Crystal; Space group; System; Functional; Remark; Result
Si-H cleavage by HF₂⁻(aq) in SiH(SiH₃)₂-H (cluster model for Si); -; 4 added explicit waters, c(etchant) = 1 mol/L, along the associative path; r2SCAN-D4/SMD//B3LYP-D4; "this method missed its lab check; the change with temperature is unreliable"; log10 of the Eyring rate constant per bond (s⁻¹) at 80 °C and 1 M etchant 0.8
clean ruthenium (0001) surface; -; "tricarbonyl(trimethylenemethane)ruthenium adsorbed on a full inhibitor layer of N,N-dimethylaniline (bound by PhNMe2 → C8H10N* + ½ H2; 1.9 per nm²), less one molecule per cell,, A = 1.57 nm² per cell"; r2SCAN+rVV10; -; "d(C_ads–Ru_surf), shortest 2.20 Å; height of the precursor Ru atom above the topmost heavy atom of the undisturbed layer 0.9 Å; net charge of the adsorbed molecule by Bader charge analysis -0.34 e"
Ta; Im3̄m; H trapped at a vacancy, H coordinated by 5 Ta; r²SCAN; -; "nearest H–Ta separation 1.92 Å; distance from H to the nearest ideal Ta lattice site (vacant) 1.46 Å"
Si-terminated PtSi(011) slab with one Sn atom substituted for Si in its uppermost atomic plane; -; crystal axes b, a, c in order of increasing length; BEEF-vdW on rescaled rev-vdW-DF2 geometries; the same calculation in rev-vdW-DF2 missed its lab check on pure metals; "substitution energy referenced to solid α-Sn and solid Si -0.69 eV; seg. energy (ref. like site at depth 5.1 Å, negative favors this site) -1.62 eV"
zinc-blende BAs; -; C-on-As substitution (C_As), 1×10²⁰ cm⁻³ of defects in the -1 charge state, neglecting phonon-carrier scattering; PBEsol (partly with r2SCAN force constants) + T-matrix and Boltzmann transport; "the same calculation in r2SCAN missed its lab check on dopants that give free carriers; from a small supercell, whose images affect the defect strongly"; "phonon heat conductivity at a temperature of 200 K 294 W/(m·K); phonon heat conductivity at a temperature of 400 K 174 W/(m·K); phonon heat conductivity at a temperature of 600 K 133 W/(m·K)"
clean tungsten (110) surface; -; "tetrakis(dimethylamido)hafnium adsorbed on a full inhibitor layer of ethanethiol (bound by EtSH → C2H5S* + ½ H2; 6.1 per nm²), A = 1.48 nm² per cell"; r2SCAN+rVV10; not checked against measurements; energy change on adsorption of the intact molecule (negative if bound) -0.55 eV
a-In-Ga-Zn-O (In:Ga:Zn = 10:1:1) containing an H_i defect; -; -1 charge state, OH with O bonded to In×3 (2.08/2.20/2.58 Å), d(H···O) = 1.57 Å to the next O; r²SCAN; "a learned potential made the glass; this method's wavenumbers just missed their lab check"; "harmonic O-H stretching frequency 3102 cm⁻¹; O–H bond distance 0.990 Å; Bader charge of H 0.62 e"
zinc-blende BN; -; Mo interstitial (Moᵢ), each chemical potential set to the energy per atom of the pure element; HSE06; "a lower state may be missing; a hybrid suits this metal reservoir poorly; not checked against measurements"; "ΔEf(q = +3) with the Fermi energy at the VBM 12.13 eV; ΔEf(q = +2) with the Fermi energy at the VBM 13.61 eV"
Cl-covered Si(001)-2×1; -; reaction GeCl2(g) + Cl* → GeCl3* (insertion in a surface bond) at a surface Si atom, 2.36 nm² cell; HSE06-D3(BJ)//r2SCAN+rVV10 with a CCSD(T) cluster correction; not checked against measurements; "binding energy of the reactant to the surface (negative if bound) -0.37 eV; ΔE from reactants at infinite separation to product -0.36 eV"
monoclinic HfO2; P21/c; In on Hf's site next to a vacancy of O, on the O site with 3 Hf neighbours at a mean 2.08 Å, net spin 0 μB at charge +1 and 1 μB at charge 0; HISS; "one charge is never the lowest (negative U); the host also self-traps holes; such values missed their lab check"; PL FWHM (0 K, hole capture, initial charge 0) 0.53 eV
polar orthorhombic (Pca21) Hf0.5Zr0.5O2 with La on 6.25% of the cation sites and compensating vacancies on 1.56% of the O sites; -; (001) film at 0% biaxial strain, one quasi-random Hf15Zr15La2O63 cell; r2SCAN+rVV10; -; "mean net Bader charge of La 2.14 e; mean net Bader charge of Hf 2.73 e; mean net Bader charge of Zr 2.68 e; mean net Bader charge of O -1.36 e"
O-covered Mo(110) (0.50 ML, threefold sites, 2×1); -; C atom (bonded to 3 H and Al, and to Mo of the surface) of intact adsorbed AlMe3, 0.89 nm⁻² coverage; RPBE ΔSCF on r2SCAN+rVV10 geometries; "its lab check passed, but had no case like this; at best metastable, as a reacted form is lower"; C 1s core-level binding energy (CLBE, Fermi-level reference, aligned to one measured peak) 283.41 eV
adsorbed CH₃C(CH₂)CH₃ on Al-terminated Al₃Ti(110); -; -; rev-vdW-DF2; -; maximum C-C bond length within the adsorbate 1.50 Å
β-Si₃N₄; -; interstitial Si (Siᵢ), N↑ − N↓ equivalent to 0 μB at q = 0 and 1 μB at q = -1; HSE06; "the spin is unsure; a lower electronic state was found; such energies were too low in their lab check"; "Eem for electron capture at q = 0 (vertical, if radiative) 0.26 eV; vertical photoionization energy for electron emission from charge state -1 2.99 eV; photon energy of vertical emission on hole capture at charge -1, if radiative 2.77 eV; Franck-Condon photoionization energy for hole release from charge 0 5.51 eV"
amorphous SiO2 with 4.1 OH per nm²; -; reaction O-H* + MoO2Br2 → O-MoO2Br* + HBr, 1.45 nm² cell; optB88-vdW//r2SCAN+rVV10; "r2SCAN+rVV10 missed its lab check on barriers; one patch of a glass that a learned potential made; the slab has a lower form"; "activation barrier relative to the adsorbed state 1.07 eV; ETS − E(separated reactants) 0.01 eV"
gas-phase dissociative ionization e⁻ + PMe2(NHMe) → PMe2 + NHMe⁺ (rearranged) + 2 e⁻; -; -; B2GP-PLYP-D3(BJ)//ωB97X-D3(BJ); not checked against measurements; thermochemical onset at 0 K 9.10 eV
ordered Sc₀.₁₂₅Al₀.₈₇₅N; Cm; Zr-on-Al substitution (Zr_Al), ordered compound, not a random alloy, Wyckoff site 2a, 4 × N at d_avg = 1.91 Å; HSE06; "less sure for a partly filled d or f shell; the host's gap may be too narrow; this method missed its lab check"; "donor level (+/0) above Ev 4.29 eV; donor level (+/0) below Ec 1.08 eV; acceptor level (0/−) above Ev 4.74 eV; acceptor level (0/−) below Ec 0.63 eV"
L10 PtZn; -; -; r2SCAN + SOC; not checked against measurements; "SF, summed over both spins 27.5 Å⁻²; Fermi velocity averaged over the Fermi surface 11.9 ×10⁵ m/s; Fermi-level DOS per atom 0.214 states/(eV atom)"
the gas-phase reaction Cr(CO)5(OH2) → Cr(CO)5 + H2O; -; -; PBE0-D3(BJ); "this method missed its lab check; a structure keeps a stray imaginary mode"; "bond strength as the dissociation enthalpy at T = 298 K 72.0 kJ mol⁻¹; reaction entropy at 298 K and 1 bar 125 J/(mol K)"
C; Fd3̄m; (111)[112̄] shear test under a steady hydrostatic tensile preload of 2 GPa, otherwise free to deform, stress and strain zeroed after preloading; r²SCAN; -; "Cauchy shear stress at 21% shear strain 82.9 GPa; Cauchy shear stress at 24.5% shear strain 89.6 GPa; Cauchy shear stress at 28% shear strain 94.3 GPa; Cauchy shear stress at 30.2% shear strain 96.2 GPa; Cauchy shear stress at 31.5% shear strain 96.1 GPa; Cauchy shear stress at 32.4% shear strain 94.6 GPa"
3-atom Ir nucleus on a substrate-free MoS₂ monolayer with one S vacancy for every 16 top S sites; -; lowest-energy structure lying parallel to the surface; r2SCAN+rVV10; -; "shortest Ir-Ir distance in the cluster 2.42 Å; minimum distance to surface S atoms 2.32 Å; net atomic charge summed over the cluster, Bader method -0.05 e; Hirshfeld-partitioned net spin moment on the supported cluster 0.9 μB; adhesion energy relative to the free cluster frozen in its supported geometry (positive = bound) 8.26 eV"
amorphous InGaZnO₄ quenched at 3 K/ps; -; In atom (bonded to 5 O at 2.04 to 2.40 Å), no defects, quench #4; HSE06 on r2SCAN geometries; "such values missed their lab check, which had only other elements; a learned potential made the glass"; C_Q(¹¹⁵In) -206 MHz
the gas-phase dissociative electron attachment e⁻ + C7F8 → C6F5⁻ + CF3; -; parent molecule: octafluorotoluene; ωB97M-V//ωB97X-D3(BJ); not checked against measurements; thermochemical onset at 0 K 1.48 eV
reaction 3 Ir(s) + SiH4(g) → Ir3Si(s) + 2 H2(g); -; -; rev-vdW-DF2; not checked against measurements; "ΔE_elec of reaction -1.64 eV; ΔG_rxn (200 °C, each gas at 1 bar) -2.15 eV; ΔG_rxn (300 °C, each gas at 1 bar) -2.25 eV; ΔG_rxn (400 °C, each gas at 1 bar) -2.35 eV"
gas-phase reaction TiCl3(NHMe) → TiHCl3 + HN=CH2; -; -; ωB97M-V//PBE0-D3(BJ); "not checked against measurements; the saddle lies below the separated products"; "enthalpy of activation, ΔH‡, at T = 298 K for one step 203.3 kJ mol⁻¹; Gibbs free energy of activation at 298 K and 1 bar (one step) 207 kJ mol⁻¹; Gibbs free energy of activation at 500 K and 1 bar (one step) 209 kJ mol⁻¹; Gibbs free energy of activation at 700 K and 1 bar (one step) 210 kJ mol⁻¹"
B1/fcc heterointerface with TiN(001) ∥ Ir(111); -; bottom-up sequence, lattice matching 11:16 (surface cells), largest strain 1.8%, in-plane rotation of close-packed rows 4° per successive crystal; r²SCAN; "this method missed its lab check; an idealized interface; a lower structure may exist"; work of adhesion of Ir on TiN 2.17 J/m^2
OsAl; Pm3̄m; diffusion of interstitial B; RPBE + harmonic transition-state theory on rescaled r2SCAN geometries and vibrations; not checked against measurements; "log₁₀ D (D in m²/s) at 100 °C -28.1; log₁₀ D (D in m²/s) at 400 °C -18.0; log₁₀ D (D in m²/s) at 800 °C -13.3; activation energy for diffusion from the Arrhenius slope at 400 °C 1.68 eV; base-10 logarithm of the Arrhenius prefactor for diffusion in m²/s at 400 °C -5.4"
YCo₂Si₂; I4/mmm; structure optimized with r2SCAN; r2SCAN + Boltzmann transport with a constant relaxation time; "this method missed its lab check on Hall coefficients for a constant mean free path; a component's sign depends on the scattering that is assumed"; "weak-field ordinary Hall coefficient at 295 K with the magnetic field along the a axis 4.95 ×10⁻¹⁰ m³/C; ordinary weak-field Hall coefficient at 295 K with the field along the c axis (negative for electron-like carriers) 3.83 ×10⁻¹⁰ m³/C; orientationally averaged weak-field ordinary Hall coefficient at 295 K 4.58 ×10⁻¹⁰ m³/C"
amorphous Al₂O₃ (7.2 F nm⁻²); -; reaction AlH2* + F* → Al vacancy + AlH2F(g) at a top Al atom (originally bonded to 2 O and 2 F), surface area of 1.11 nm² per cell; rev-vdW-DF2//r2SCAN+rVV10; "not checked against measurements; a state may be metastable; one patch of a glass that a learned potential made; the surface is metastable, as it has a lower form"; ΔE_des of the etch product 2.31 eV
gas-phase dissociative electron attachment e⁻ + Ta(NEt)I3 → Ta(NEt)I2⁻ + I; -; -; r2SCAN-D4//ωB97X-D3(BJ); "not checked against measurements; a ground state's spin is unsure"; thermochemical onset at 0 K 1.97 eV
monolayer In₂S₃ in the α-In₂Se₃ structure; -; at +4% biaxial strain, in a form with sixfold metals and the middle anion moved along a lattice vector, on the polar form's lattice; r²SCAN; not checked against measurements; total energy referenced to the polar state 119.81 meV per 5-atom cell
He + Ti system (two neutral atoms in free space); -; lowest electronic state found, positive when Ti carries the partial positive charge; scalar-relativistic r2SCAN; -; "μ at 0.05 Å separation 0.70 D; μ at 0.07 Å separation 0.99 D; μ at 0.1 Å separation 1.07 D; μ at 0.125 Å separation 0.80 D; μ at 0.15 Å separation 0.72 D; μ at 0.2 Å separation 0.62 D"